Computed values

At the r2SCAN on r2SCAN+rVV10 geometries level, a surface Zn atom (bonded to 4 O; 1.2 Å below the adsorbate-free surface's top heavy atom; one of 3 alike) beside the adsorbed product of the step O-H* + InMe2(dmp) → O-InMe(dmp)* + CH4 (dmp = 3-dimethylaminopropyl) on hydroxyl-terminated wurtzite ZnO(0001) with bridging OH at a surface density of 5.6 nm⁻² (surface coverage 0.92 nm⁻²) (remark: the slab has an unscreened polarization field; the product may have lower forms) shows a Bader charge of Zn (ground state) of 1.29 e, a Bader charge of Zn (with the core hole, counting its charge) of 1.85 e and a range of the initial-state Zn 2p3/2 shifts over the like atoms (highest less lowest) of 0.28 eV.